Calculated properties

Crystal, System, Functional, Remark, ΔRA relative to the clean boundary [fΩ m²], ASR (area-specific resistance) [fΩ m²], Mean electron reflection probability [%], Landauer–Büttiker conductance per unit area [×10¹⁵ S/m²]
Cu at the Σ3 (111)[1-10] STGB of W (bcc), "interstitial segregant, 1.44 atoms/nm² of boundary", PBEsol + SOC + Landauer transport, the same calculation in r2SCAN missed its lab check on pure metals' clean boundaries; may not be converged, -0.16, 1.28, 50.3, 0.3936